DFT results

ScNiSi3 (space group Cmmm), (100) surface, 7.6 Å film
functional: DFT-r2SCAN
surface energy: 1.61 J/m2

V₈Mo (100) surface (space group I4/mmm, tetragonal), 8.9 Å film
functional: DFT (LDA)
remark: doubtful: it includes the strain energy of another functional's geometry
surface energy: 2.97 J/m2

TaWMo₃ (010) surface (space group Cm, monoclinic), 4.5 Å film
functional: EAM (force field)
surface energy: 2.25 J/m2

Hg₃SeTe₂ (010) surface (space group Imm2, orthorhombic), 13.6 Å film
functional: r²SCAN+D3(BJ)-ATM+SOC
remark: doubtful: it includes the strain energy of another functional's geometry
surface energy: 0.23 J/m2